When a vacant O site with 2 N occupying 2 adjacent O sites, near the amorphous Al2O3/amorphous In3GaZn2O8 interface (0.4 Å into the amorphous In3GaZn2O8 from interface 1) is calculated with HSE (remark: one site in one model; involves a charge at which two N have bonded as N2 or its anion; this method missed its lab check), the Fermi contact coupling of 14N at the atom carrying the most spin, charge state +5 is 18.4 MHz.
When the sulfur-vacancy–nitrogen complex near the interface of amorphous-HfO2-capped monolayer MoS2 (1.5 Å into the monolayer MoS2 from interface 1) is calculated with HSE06+D3(BJ) (remark: one site in one model; this method missed its lab check), the Fermi contact coupling of 14N at the atom carrying the most spin, charge state 0 is 36.9 MHz.
When a Ga DB (N_3 back-bonds) with added Cl, Si3N4 on polar Al0.25Ga0.75N, near-interface (0.6 Å into the Al0.25Ga0.75N from interface 1, the metal face, (0001), of Al0.25Ga0.75N against Si3N4) is calculated with HSE (remark: one site in one model; the passivant also bonds to other atoms; this method missed its lab check), the Fermi contact coupling of 14N at the atom carrying the most spin, charge state +1 is 29.7 MHz.
When a gallium vacancy near the interface of SiO2 with the two polar faces of GaN (1.2 Å into the GaN from interface 2, the N face, (000-1), of GaN against SiO2, at a site bonded to 4 N) is calculated with HSE (remark: one site in one model; this method missed its lab check), the Fermi contact coupling of 14N at the atom carrying the most spin, charge state +2 is 22.8 MHz.